DFT results

At the PBEsol level, a (001)-oriented surface of ordered PbSe0.5Te0.5 (#141) (film thickness 9.4 Å) shows a conduction band minimum below the vacuum level of 4.1 eV.
According to r2SCAN+SOC, Al-site Ga in NbNi2Al (#194) (on 1 of 8 sublattice sites) has an average DOS within approximately ±0.4 eV of the Fermi level of 0.528 states/eV per atom.
At the PBEsol level, Au substituting for Co in LaCo (P63/mmc) (1 in 16) (remark: doubtful) shows an energy of substitution of -0.8 eV.
At the CHGNet 0.3.0 (machine-learned potential) level, a (10-10)-oriented surface of ScAuSn (#186) (film thickness 3.9 Å) shows an E_surf of 0.6 J/m².
According to r2SCAN+rVV10, KMnCl3 (#127) (remark: not the ground state) has a magnetic moment per atom of 1.0 μB/atom.
At the LDA level, a sheet of CuC3NH4I shows a conduction band minimum below the vacuum level of 3.8 eV.
At the OFR2 level, Ge substituting for Ga in TiNbMoGa (P4mm) (1 in 8) (remark: doubtful: it includes the strain energy of another functional's geometry) shows an energy of substitution of -0.1 eV.
According to HSE06, a (100)-oriented surface of BeZnS2 (#31) (film thickness 10.8 Å) has a mean distance to the closest neighbouring atom of 2.126 angstrom, a height difference between the highest and lowest nuclei in the film of 9.528 angstrom and a minimum interatomic distance of 2.016 angstrom.
At the HSE06 level, Ta2CN (#36) (remark: doubtful: it includes the strain energy of another functional's geometry) shows a formation enthalpy of -0.8 eV/atom.
According to MACE-MPA-0 (machine-learned potential), a neutral missing Pd atom (site 4 of 5) in ZrPd14Bi (#123) (32-atom supercell, referenced to the pure elements) has an energy of formation of 1.0 eV.
At the r2SCAN+D4 level, a (101)-oriented surface of scheelite-type LiBiF4 (film thickness 4.8 Å) shows an E_surf of 0.6 J/m².
According to vdW-DF2, a neutral missing Zn atom in WPt6Zn (#123) (cell size N_atoms = 32) has an average DOS within approximately ±0.4 eV of the Fermi level of 0.730 states/eV per atom.